Simulation summary

When Sc at the Ti position (Sc_Ti) in trititanium aluminide (P6_3/mmc, hexagonal) (1-in-18 replacement) is calculated with DFT-PBEsol, the substitution energy E_sub is 0.45 eV.